VSn2S2Te2Se2 in C2/m, monoclinic; rev-vdW-DF2; enthalpy of formation: -0.4 eV/atom
Mn3Ir in I4/mmm; PBEsol (remark: doubtful); near-Fermi-level density of states (DOS, window half-width ≈ 0.2 eV): 1.408 states/eV per atom; highest spin moment of any atom: 0.512 μB [lab value: Mn3Ir (phase not stated): ordered moment 2.6 μB (for Mn)]
NaCa2BiO5 in Immm; HSE06; atomic volume: 15 Å³/atom
CaTiIrAl in P4/nmm, tetragonal; optB88-vdW (remark: doubtful); near-Fermi-level density of states (DOS, window half-width ≈ 0.4 eV): 0.458 states/eV per atom
Zr2IrCo3Si4 in P-4m2, tetragonal; PET-OMat-S (machine-learned potential); VRH shear modulus G: 77.84 GPa; E_Hill: 204.8 GPa; C11: 280.4 GPa; C12: 130.8 GPa; C13: 139.2 GPa; C33: 286.1 GPa
CsAg2PS4 in I-42m, tetragonal; PBEsol; lowest zone-center optical phonon frequency (negative if imaginary): 27.87 cm⁻¹; mean electronic dielectric constant ε∞: 6.328; zero-frequency electronic refractive index (directional average): 2.515
ordered GaSe0.75S0.25 in P6_3mc, hexagonal, -2.4% uniaxial deformation along [1-100]; r2SCAN+D3(BJ) (remark: doubtful); unit cell dimension c: 31.96 Å
NaAg3HfS4 in P-43m, cubic; PBEsol; lowest zone-center optical phonon frequency (negative if imaginary): 42.84 cm⁻¹